First-principles data

We ran r²SCAN on Cr3Ni13 (Amm2) and found that its electrons per atom (filled shells, Cr 3d) is 5.1, its band centre from the Fermi level (filled shells, Cr 3d) is -2.35 eV, its electrons per atom (filled shells, Ni 3d) is 8.8 and its band centre from the Fermi level (filled shells, Ni 3d) is -2.21 eV. When C20H24N2O6 (P-1) is calculated with r2SCAN+rVV10, the electrons per atom (filled shells, C 2p) is 2.7, the band centre from the valence band top (filled shells, C 2p) is -4.77 eV, the electrons per atom (filled shells, H 1s) is 0.7, the band centre from the valence band top (filled shells, H 1s) is -5.30 eV, the electrons per atom (filled shells, O 2p) is 4.7 and the band centre from the valence band top (filled shells, O 2p) is -3.34 eV. When La2CoGaO6 (R-3) is calculated with r2SCAN+U, the electrons per atom (filled shells, La 5d) is 1.1, the band centre from the valence band top (filled shells, La 5d) is -2.62 eV, the electrons per atom (filled shells, La 4f) is 0.2, the band centre from the valence band top (filled shells, La 4f) is -1.77 eV, the electrons per atom (filled shells, Co 3d) is 7.1 and the band centre from the valence band top (filled shells, Co 3d) is -2.00 eV. When ScP2O7 (P21) is calculated with r²SCAN, the electrons per atom (filled shells, Sc 3d) is 1.1, the band centre from the valence band top (filled shells, Sc 3d) is -3.48 eV, the electrons per atom (filled shells, P 3p) is 1.0, the band centre from the valence band top (filled shells, P 3p) is -5.07 eV, the electrons per atom (filled shells, O 2p) is 4.9 and the band centre from the valence band top (filled shells, O 2p) is -2.76 eV. When Mn5Pd6Zn (Immm) is calculated with r²SCAN, the electrons per atom (filled shells, Mn 3d) is 5.4, the band centre from the Fermi level (filled shells, Mn 3d) is -3.84 eV, the electrons per atom (filled shells, Pd 4d) is 9.4, the band centre from the Fermi level (filled shells, Pd 4d) is -3.74 eV, the electrons per atom (filled shells, Zn 3d) is 10 and the band centre from the Fermi level (filled shells, Zn 3d) is -7.66 eV. When NbSiAs (P4/nmm) is calculated with r²SCAN, the electrons per atom (filled shells, Nb 4d) is 4.4, the band centre from the Fermi level (filled shells, Nb 4d) is -3.08 eV, the electrons per atom (filled shells, Si 3p) is 2.7, the electrons per atom (filled shells, As 4s) is 1.6, the band centre from the Fermi level (filled shells, As 4s) is -11.47 eV and the electrons per atom (filled shells, As 4p) is 3.4. When Y3Mg3PtGa2 (P-62m) is calculated with r²SCAN, the electrons per atom (filled shells, Ga 4p) is 3.0 and the band centre from the Fermi level (filled shells, Ga 4p) is -1.41 eV. We ran r2SCAN+rVV10 on KNa2Sn2Cl7 (Imm2) and found that its electrons per atom (filled shells, K 3p) is 6.0, its band centre from the valence band top (filled shells, K 3p) is -14.12 eV, its electrons per atom (filled shells, Sn 5s) is 1.9, its band centre from the valence band top (filled shells, Sn 5s) is -5.29 eV, its electrons per atom (filled shells, Sn 5p) is 1.4 and its electrons per atom (filled shells, Cl 3p) is 5.6. When Zn2CoAsO6 (C2/c) is calculated with r2SCAN+U, the electrons per atom (filled shells, Zn 3d) is 9.9, the band centre from the valence band top (filled shells, Zn 3d) is -4.48 eV, the electrons per atom (filled shells, Co 3d) is 7.2, the band centre from the valence band top (filled shells, Co 3d) is -2.00 eV, the electrons per atom (filled shells, As 4s) is 0.6 and the band centre from the valence band top (filled shells, As 4s) is -9.64 eV. We ran r²SCAN on Rh5Ir (C2/m) and found that its electrons per atom (filled shells, Rh 4d) is 8.1, its band centre from the Fermi level (filled shells, Rh 4d) is -3.21 eV, its electrons per atom (filled shells, Ir 5d) is 7.8 and its band centre from the Fermi level (filled shells, Ir 5d) is -3.69 eV. When NbPdSi (P21/m) is calculated with r²SCAN, the electrons per atom (filled shells, Nb 4d) is 4.3, the band centre from the Fermi level (filled shells, Nb 4d) is -2.58 eV, the electrons per atom (filled shells, Pd 4d) is 9.2, the band centre from the Fermi level (filled shells, Pd 4d) is -4.46 eV, the electrons per atom (filled shells, Si 3p) is 2.9 and the band centre from the Fermi level (filled shells, Si 3p) is -4.05 eV. When KPdCl2F (P4/mmm) is calculated with r²SCAN, the electrons per atom (filled shells, K 3p) is 6.0, the band centre from the valence band top (filled shells, K 3p) is -12.56 eV, the electrons per atom (filled shells, Pd 4d) is 8.5, the band centre from the valence band top (filled shells, Pd 4d) is -2.13 eV, the electrons per atom (filled shells, Cl 3p) is 5.5 and the band centre from the valence band top (filled shells, Cl 3p) is -2.91 eV. We ran r2SCAN+rVV10 on K2CuTaS4 (Fddd) and found that its electrons per atom (filled shells, K 3p) is 6.0, its band centre from the valence band top (filled shells, K 3p) is -13.48 eV, its electrons per atom (filled shells, Cu 3d) is 9.7, its band centre from the valence band top (filled shells, Cu 3d) is -1.75 eV, its electrons per atom (filled shells, Ta 5d) is 3.8 and its electrons per atom (filled shells, S 3p) is 4.8. We ran r2SCAN+rVV10 on Sc(OH)Br2·5H2O (P-1) and found that its electrons per atom (filled shells, Sc 3d) is 1.1, its band centre from the valence band top (filled shells, Sc 3d) is -3.87 eV, its electrons per atom (filled shells, O 2p) is 5.0, its band centre from the valence band top (filled shells, O 2p) is -4.39 eV, its electrons per atom (filled shells, H 1s) is 0.4 and its band centre from the valence band top (filled shells, H 1s) is -7.21 eV. We ran r2SCAN+rVV10 on C5H15Cl2NPW (P-1) and found that its electrons per atom (filled shells, C 2p) is 3.3, its band centre from the valence band top (filled shells, C 2p) is -5.29 eV, its electrons per atom (filled shells, P 3p) is 2.4, its band centre from the valence band top (filled shells, P 3p) is -4.20 eV, its electrons per atom (filled shells, Cl 3p) is 5.5 and its band centre from the valence band top (filled shells, Cl 3p) is -2.75 eV. When Sr2Pd2Sn (Fdd2) is calculated with r²SCAN, the electrons per atom (filled shells, Pd 4d) is 9.6, the band centre from the Fermi level (filled shells, Pd 4d) is -3.08 eV, the electrons per atom (filled shells, Sn 5s) is 1.5, the band centre from the Fermi level (filled shells, Sn 5s) is -7.76 eV, the electrons per atom (filled shells, Sn 5p) is 3.6 and the band centre from the Fermi level (filled shells, Sn 5p) is -2.49 eV. When LaRuGeSi2 (I4mm) is calculated with r²SCAN, the electrons per atom (filled shells, Ge 4s) is 1.4, the band centre from the Fermi level (filled shells, Ge 4s) is -8.56 eV, the electrons per atom (filled shells, Ge 4p) is 2.7, the band centre from the Fermi level (filled shells, Ge 4p) is -3.29 eV, the electrons per atom (filled shells, Si 3p) is 2.5 and the band centre from the Fermi level (filled shells, Si 3p) is -3.55 eV. When MnSbPoO6 (Cc) is calculated with r2SCAN+U, the electrons per atom (filled shells, Mn 3d) is 4.9, the band centre from the valence band top (filled shells, Mn 3d) is -3.78 eV, the electrons per atom (filled shells, Sb 5s) is 0.7, the band centre from the valence band top (filled shells, Sb 5s) is -8.91 eV, the electrons per atom (filled shells, Sb 5p) is 1.0 and the band centre from the valence band top (filled shells, Sb 5p) is -5.69 eV. We ran r²SCAN on CaYAu4 (Amm2) and found that its electrons per atom (filled shells, Y 4d) is 2.2, its band centre from the Fermi level (filled shells, Y 4d) is -3.08 eV, its electrons per atom (filled shells, Au 5d) is 9.7 and its band centre from the Fermi level (filled shells, Au 5d) is -4.60 eV. When Mn2F5 (C2/c) is calculated with r2SCAN+U, the electrons per atom (filled shells, Mn 3d) is 4.9, the band centre from the Fermi level (filled shells, Mn 3d) is -3.35 eV, the electrons per atom (filled shells, F 2p) is 5.7 and the band centre from the Fermi level (filled shells, F 2p) is -4.63 eV. We ran r2SCAN+U on Ba2PuO2(AsO4)2 (C2/m) and found that its electrons per atom (filled shells, Ba 5p) is 5.9, its band centre from the valence band top (filled shells, Ba 5p) is -10.14 eV, its electrons per atom (filled shells, Pu 6d) is 1.6, its band centre from the valence band top (filled shells, Pu 6d) is -3.49 eV, its electrons per atom (filled shells, Pu 5f) is 4.8 and its band centre from the valence band top (filled shells, Pu 5f) is -1.65 eV. When LaPd5Sb2 (Immm) is calculated with r²SCAN, the electrons per atom (filled shells, La 5d) is 1.9, the band centre from the Fermi level (filled shells, La 5d) is -2.50 eV, the electrons per atom (filled shells, La 4f) is 0.2, the band centre from the Fermi level (filled shells, La 4f) is -1.84 eV, the electrons per atom (filled shells, Pd 4d) is 9.3 and the band centre from the Fermi level (filled shells, Pd 4d) is -3.02 eV. When Zr3IrAl3 (Cmcm) is calculated with r²SCAN, the electrons per atom (filled shells, Zr 4d) is 3.1, the band centre from the Fermi level (filled shells, Zr 4d) is -1.73 eV, the electrons per atom (filled shells, Ir 5d) is 8.1, the band centre from the Fermi level (filled shells, Ir 5d) is -3.27 eV, the electrons per atom (filled shells, Al 3p) is 2.3 and the band centre from the Fermi level (filled shells, Al 3p) is -2.88 eV. When FrAgPS3 (C2/m) is calculated with r2SCAN+rVV10, the electrons per atom (filled shells, Ag 4d) is 9.8, the band centre from the valence band top (filled shells, Ag 4d) is -3.24 eV, the electrons per atom (filled shells, P 3p) is 2.9, the electrons per atom (filled shells, S 3p) is 4.7 and the band centre from the valence band top (filled shells, S 3p) is -2.15 eV.